* chalcopyrite In0.5Ga0.5P (I-42d), holes: r2SCAN+SOC highest power factor over relaxation time (300 K) 14 ×10¹⁰ W/(m K² s), highest power factor over relaxation time (600 K) 41 ×10¹⁰ W/(m K² s), highest power factor over relaxation time (900 K) 75 ×10¹⁰ W/(m K² s)
* hexagonal LiMg(NH3)2(BH4)3 (P63/m), electron carriers: HSE06+SOC Seebeck coefficient at 600 K (doping 1e+18 per cm³) -582 μV/K, Seebeck coefficient at 600 K (doping 1e+19 per cm³) -385 μV/K, Seebeck coefficient at 600 K (doping 1e+20 per cm³) -206 μV/K, Seebeck coefficient at 600 K (doping 1e+21 per cm³) -89 μV/K
* tetragonal Al4CON2 (I-42m), at a temperature of 600 K: r²SCAN lattice thermal conductivity within one 100 nm grain (a) 26 W/(m K), lattice thermal conductivity within one 100 nm grain (b) 26 W/(m K), lattice thermal conductivity within one 100 nm grain (c) 25 W/(m K)
* tetragonal BaAgSF (P4/nmm): r²SCAN isochoric specific heat at 298 K 0.320 J/(g K)
* BaCa2S3 (P-3m1), electrons: HSE06+SOC Seebeck coefficient at 900 K (doping 1e+18 per cm³) -644 μV/K, Seebeck coefficient at 900 K (doping 1e+19 per cm³) -446 μV/K, Seebeck coefficient at 900 K (doping 1e+20 per cm³) -252 μV/K, Seebeck coefficient at 900 K (doping 1e+21 per cm³) -88 μV/K
* Zn3B7O13F (R3c): r²SCAN vibrational free energy (50 K) 115 meV/atom, vibrational free energy (100 K) 115 meV/atom, vibrational free energy (200 K) 110 meV/atom, vibrational free energy (298 K) 101 meV/atom, vibrational free energy (600 K) 46 meV/atom, vibrational free energy (1000 K) -75 meV/atom
* Mg2Pd3O8 (C2/m): r²SCAN highest phonon frequency 710 cm-1, highest longitudinal phonon frequency at gamma 710 cm-1, mean phonon frequency 405 cm-1, Debye temperature of the mean phonon frequency 776 K, widest phonon gap 0 cm-1, zero point energy 75.2 meV/atom
* orthorhombic TiB (Pnma): r²SCAN mean phonon frequency (Ti) 282 cm-1, mean phonon frequency (B) 576 cm-1
* KCuO2 (Cmcm), holes: r2SCAN+SOC (remark: The undoped crystal's own electrons and holes change the coefficient by 10 μV/K or more up to 10¹⁸ per cm³ at 900 K, and the second set's often at heavier doping and lower temperature too. Those values hang on the gap, and on giving electrons and holes the same relaxation time. r2SCAN usually makes a gap too narrow. HSE06 gives these bands a gap of 2.97 eV) Seebeck coefficient at 900 K (doping 1e+18 per cm³) 372 μV/K, Seebeck coefficient at 900 K (doping 1e+19 per cm³) 650 μV/K, Seebeck coefficient at 900 K (doping 1e+20 per cm³) 461 μV/K, Seebeck coefficient at 900 K (doping 1e+21 per cm³) 264 μV/K
* cubic Sr2ZnMoO6, electron carriers: HSE06+SOC Seebeck coefficient at 900 K (doping 1e+18 per cm³) -809 μV/K, Seebeck coefficient at 900 K (doping 1e+19 per cm³) -611 μV/K, Seebeck coefficient at 900 K (doping 1e+20 per cm³) -413 μV/K, Seebeck coefficient at 900 K (doping 1e+21 per cm³) -218 μV/K
* Na2PdCl4 (P4/ncc): r²SCAN highest phonon frequency 333 cm-1, highest longitudinal phonon frequency at gamma 332 cm-1, mean phonon frequency 164 cm-1, Debye temperature of the mean phonon frequency 314 K, widest phonon gap 30 cm-1, zero point energy 30.4 meV/atom
* Ba2In2O5 (Ima2), at 600 K: r²SCAN lattice thermal conductivity (a) 1.6 W/(m K), lattice thermal conductivity (b) 1.5 W/(m K), lattice thermal conductivity (c) 1.6 W/(m K)
* Ba3Mg2Cu2Sb4 (P-3m1): r2SCAN+rVV10 rms displacement along one axis at 298 K (Ba) 0.102 Å, rms displacement along one axis at 298 K (Mg) 0.109 Å, rms displacement along one axis at 298 K (Cu) 0.114 Å, rms displacement along one axis at 298 K (Sb) 0.094 Å
* monoclinic GePN3 (P21), at a temperature of 300 K: r²SCAN frequency below which heat is carried in 100 nm grains (50%) 123 cm-1, frequency below which heat is carried in 100 nm grains (90%) 236 cm-1
* BeGeSb2 (I-42d): r2SCAN+rVV10 and r2SCAN (remark: signs depend on the cell's orientation) piezoelectric stress coefficient (e14) -0.05 C/m², piezoelectric stress coefficient (e36) -0.06 C/m²
* orthorhombic ScIrSi (Pnma), electron carriers: r2SCAN+SOC (remark: The undoped crystal's own electrons and holes change the coefficient by 10 μV/K or more up to 10²¹ per cm³ at 300 K, up to 10²¹ at 600 K and up to 10²¹ at 900 K, and the second set's often at heavier doping and lower temperature too. Those values hang on the overlap, and on giving electrons and holes the same relaxation time. HSE06 gives these bands no gap) highest power factor over relaxation time (300 K) 0.60 ×10¹⁰ W/(m K² s), highest power factor over relaxation time (600 K) 1.8 ×10¹⁰ W/(m K² s), highest power factor over relaxation time (900 K) 3.0 ×10¹⁰ W/(m K² s)
* CdSiP2 (I-42d), at 600 K: r²SCAN median free path (heat carriers) 160 nm, median speed (heat carriers) 2.8 km/s, median lifetime (heat carriers) 47 ps
* tetragonal TiNbO4 (I41md): r2SCAN+U magnetic moment 0.00 μB per atom
* LiDyGe (P-62m), electrons: r2SCAN+SOC (remark: The undoped crystal's own electrons and holes change the coefficient by 10 μV/K or more up to 10¹⁹ per cm³ at 300 K, up to 10²⁰ at 600 K and up to 10²⁰ at 900 K, and the second set's often at heavier doping and lower temperature too. Those values hang on the overlap, and on giving electrons and holes the same relaxation time. r2SCAN can close a real gap. In the DFT code and without spin-orbit coupling, HSE06 gives these bands no gap) Seebeck coefficient at 300 K (doping 1e+18 per cm³) -42 μV/K, Seebeck coefficient at 300 K (doping 1e+19 per cm³) -46 μV/K, Seebeck coefficient at 300 K (doping 1e+20 per cm³) -50 μV/K, Seebeck coefficient at 300 K (doping 1e+21 per cm³) -12 μV/K
* monoclinic Sm2(CN2)3 (C2/m), holes: r2SCAN+SOC Seebeck coefficient at 600 K (doping 1e+18 per cm³) 730 μV/K, Seebeck coefficient at 600 K (doping 1e+19 per cm³) 532 μV/K, Seebeck coefficient at 600 K (doping 1e+20 per cm³) 335 μV/K, Seebeck coefficient at 600 K (doping 1e+21 per cm³) 151 μV/K
* tetragonal double perovskite Cs2AgAuCl6, at a temperature of 300 K: r2SCAN+rVV10 lattice thermal conductivity (a) 0.56 W/(m K), lattice thermal conductivity (b) 0.56 W/(m K), lattice thermal conductivity (c) 0.44 W/(m K)
* cubic AgCr2Te4 (Fd-3m): r2SCAN+rVV10 rms displacement along one axis at 0 K (Ag) 0.044 Å, rms displacement along one axis at 0 K (Cr) 0.045 Å, rms displacement along one axis at 0 K (Te) 0.039 Å
* rhombohedral LaMg3Sb3 (R-3), electron carriers: r2SCAN+SOC (remark: The undoped crystal's own electrons and holes change the coefficient by 10 μV/K or more up to 10¹⁸ per cm³ at 900 K, and the second set's often at heavier doping and lower temperature too. Those values hang on the gap, and on giving electrons and holes the same relaxation time. r2SCAN usually makes a gap too narrow. HSE06 gives these bands a gap of 0.97 eV) Seebeck coefficient at 900 K (doping 1e+18 per cm³) -427 μV/K, Seebeck coefficient at 900 K (doping 1e+19 per cm³) -517 μV/K, Seebeck coefficient at 900 K (doping 1e+20 per cm³) -324 μV/K, Seebeck coefficient at 900 K (doping 1e+21 per cm³) -131 μV/K
* low-temperature monoclinic BaBiO3 (P21/c): r²SCAN rms displacement along one axis at 0 K (Ba) 0.040 Å, rms displacement along one axis at 0 K (Bi) 0.029 Å, rms displacement along one axis at 0 K (O) 0.070 Å